DFT results

At the r²SCAN level, a neutral C vacancy in HfZr3CN3 (Amm2) (32-atom cell) shows a density of states within about 0.4 eV of the Fermi level of 0.295 states/eV per atom.
According to r2SCAN+SOC, Sn substituting for Ge (next to 1 Ge, 4 Si and 5 W) in WGeSi (Amm2) (12.5% Sn) has a density of states within about 0.4 eV of the Fermi level of 0.175 states/eV per atom.